Calculated properties

We ran RPBE//rev-vdW-DF2 on the dissociation of adsorbed TiBr into adsorbed Ti and adsorbed Br on the Si-terminated (111) surface of C54 TiSi2 (remark: the top lies below the separated reactants or products) and found that its ETS − EIS, with the adsorbed reactant as initial state is 0.97 eV.

We ran DFT (r2SCAN) on tetragonal P42/nmc Hf0.5Zr0.5O2 with La and Ta substituting 6.25% and 6.25% of the cations, respectively (epitaxially strained to the (001) plane of the polar phase at 0% biaxial strain, in its own lowest-energy orientation, single Hf14Zr14La2Ta2O64 SQS) (remark: not checked against measurements; the tetragonal cell is distorted, and is tetragonal only on average; the atoms moved further after the cell was relaxed, which leaves some stress) and found that its shortest cell edge in the pseudocubic setting is 5.089 Å, its length of the middle pseudocubic axis is 5.126 Å and its max(apc, bpc, cpc) is 5.291 Å.

When Si vacancy in W5Si3 [I4/mcm] is calculated with RPBE (remark: the same calculation in r2SCAN missed its lab check on diffusion in compounds; a lower path may exist), the basal-plane migration energy is 5.34 eV and the sum of defect formation energy and basal-plane migration barrier, stoichiometric crystal at 300 °C is 5.91 eV.

We ran r2SCAN ΔSCF on r2SCAN+rVV10 geometries on an N atom (in C2H6N; bonded to 2 C, and to Hf of the surface) of reacted SiMe2(NMe2)2 (split into C4H12NSi (on Hf and O) and C2H6N (on Hf)) on bare monoclinic HfO2(-111) (coverage 0.76 per nm²) (remark: its lab check passed, but had no case like this; other products may be lower) and found that its binding energy Eb of the nitrogen 1s level with respect to the vacuum level of the surface without adsorbates (calibrated to one measured line) is 402.38 eV.

When electron ionization of gaseous NbBr with loss of a neutral bromine atom to leave Nb⁺ + 2e⁻ is calculated with B2GP-PLYP-D3(BJ)//ωB97X-D3(BJ) (remark: not checked against measurements; includes a large, rough spin-orbit shift; an atom's spin-orbit lowering may be too small), the 0 K thermochemical threshold energy is 10.67 eV.

We ran transition-state theory on optB88-vdW//r2SCAN+rVV10 (no better than guessing on published processes) on the initial uptake of bis(acetylacetonato)dicarbonylruthenium with no inhibitor on Cu with native oxide, represented by Cu2O(100) bearing 5.6 bridging OH/nm², compared to a-SiO2 bearing 4.1 OH/nm² (10 Pa precursor partial pressure) (remark: r2SCAN+rVV10 missed its lab check on sticking probabilities; first steps on ideal surfaces, not a film's selectivity; one patch of a glass that a learned potential made; the slab has a lower form; this approach missed its lab check on selectivity; uptake on SiO2 is rough; uptake on oxidised Cu is rough) and found that its decades of uptake selectivity, oxidised Cu over SiO2, at 250 °C is 1.2 and its decades of uptake selectivity, oxidised Cu over SiO2, at 350 °C is 0.4.

We ran r2SCAN+rVV10 on zincblende Al0.83Sc0.17N with 12.5% In cation substitution (fully relaxed, single Al34Sc8In6N48 SQS) (remark: not checked against measurements) and found that its total energy difference with respect to the wurtzite phase is 64.4 meV per formula unit.

We ran harmonic transition-state theory on optB88-vdW//rev-vdW-DF2 on Al(CH2CHCH2)(CH3)2* → Al(CH3)2* + CH2CHCH2* on Al/Ir-terminated IrAl(110) (remark: the same calculation in rev-vdW-DF2 missed its lab check on barriers) and found that its log10 of the forward rate constant in s⁻¹ at 200 °C is 8.3, its log10 of the forward rate constant in s⁻¹ at 300 °C is 9.2, its log10 of the forward rate constant in s⁻¹ at 400 °C is 9.8, its log10 of the reverse rate constant in s⁻¹ at 300 °C, per site at unit coverages is 5.9 and its log10 of the reaction probability per gas-surface collision at 300 °C is 0.0.

We ran hybrid DFT (HSE06) on an O vacancy near the interface of monoclinic HfO2(001) on amorphous SiO2 (0.5 Å into the monoclinic HfO2 from interface 2, at a site bonded to 2 Hf + 1 Si) (remark: one site in one model; this method missed its lab check) and found that its isotropic hyperfine coupling constant A_iso of the 29Si nucleus with the most spin density, charge state +1 is -1385.0 MHz.

We ran r2SCAN+rVV10 on the reaction Si-O + NH3 → Si-NH2 + H-O of one molecule with one Si-O bond in fluorinated silicate glass (SiOF) containing 7 at.% F (Si36F8O68 cell) (at one 1.63 Å bond picked for a low transition state and for a low product, with the attacked Si bonded to 4 O, and the leaving O to 2 Si at an angle of 123° to the bond, with the molecule beside it, before it reacts) (remark: the glass is a bond-switching model; other bonds change too) and found that its partial charge of the attacked silicon from Bader analysis is 3.25 e, its net atomic charge of the leaving O from Bader analysis is -1.64 e, its Bader charge on the N atom of the molecule is -1.26 e and its partial charge (Bader) on the transferred H is 0.45 e.

When Ga-doped In2O3 (Ia-3, 9.5×10²⁰ cm⁻³, 3.12% of In sites substituted) (neutral dopant in a periodic supercell, site coordinated by 6 O, undoped r2SCAN lattice parameters, site symmetry -3, without SOC) is calculated with TASK on r2SCAN geometries (remark: the same calculation in HSE06 missed its lab check; another form is close in energy, and other methods may prefer it), the theoretical change in the gap between the host-like VBM and CBM on doping is -0.031 eV.

We ran r2SCAN + spin-orbit coupling + Boltzmann transport with a constant mean free path on La7Os4C9 [C2/m] (r2SCAN structure, axes b < c < a) (remark: the same calculation in r2SCAN missed its lab check) and found that its apparent Hall density at T = 295 K based on the magnitude of the average RH is 0.902 ×10²² cm⁻³ and its Hall mobility at 295 K divided by the mean free path in nm is 1.06 cm²/Vs.